Simulation summary

| Compound | Symmetry | System | Theory | Remark | Result |
|---|---|---|---|---|---|
| Ta5Au | C2/m | - | HISS | - | density of states within about 0.2 eV of the Fermi level 0.501 states/eV per atom |
| ScTiPd6 | P4/mmm, #123 | - | vdW-DF2 | doubtful | density of states within about 0.2 eV of the Fermi level 0.435 states/eV per atom |
| Co4PtRh3 | R3m, #160 | at 2.5 GPa | r²SCAN | - | density of states within about 0.2 eV of the Fermi level 1.093 states/eV per atom; spin polarisation near the Fermi level -40.96 %; largest spin moment on one atom 2.112 μB |
| Mg3Y3RhAgZn | P-6, #174 | - | MN12-SX | doubtful | density of states within about 0.2 eV of the Fermi level 0.634 states/eV per atom |
| CaMg2AgSi | I4mm, #107 | - | PBEsol | - | density of states within about 0.2 eV of the Fermi level 0.422 states/eV per atom |
| RhPd4Zn5 | P4/mmm, #123 | - | LDA | - | density of states within about 0.2 eV of the Fermi level 0.277 states/eV per atom |
| Zr3Rh2PdAl3 | P-62m | - | LDA | - | density of states within about 0.2 eV of the Fermi level 0.502 states/eV per atom |
| InGaSSe2 | P3m1, #156 | - | rev-vdW-DF2 | - | density of states within about 0.2 eV of the Fermi level 0.225 states/eV per atom |
| LaIrCu | Imma, #74 | - | PBEsol | - | density of states within about 0.2 eV of the Fermi level 0.495 states/eV per atom |
| LaTiNi2Ge2 | P-3m1, #164 | +2% biaxial strain in the (0001) plane | r²SCAN | - | density of states within about 0.2 eV of the Fermi level 0.637 states/eV per atom; energy relative to the unstrained cell 11.51 meV/atom; mean in-plane stress, positive in tension 5.213 GPa |
| MgLa3Mn | Pm-3m, #221 | - | r²SCAN | - | density of states within about 0.2 eV of the Fermi level 1.222 states/eV per atom |
| Sc4AuAg2Al | R-3m | on the lattice of Sc4AuAg2In | r²SCAN | - | density of states within about 0.2 eV of the Fermi level 0.735 states/eV per atom; shear modulus (Hill average) 33.58 GPa; Young's modulus (Hill average) 88.46 GPa; elastic constant C11 134.3 GPa; elastic constant C12 60.98 GPa; elastic constant C13 45.21 GPa |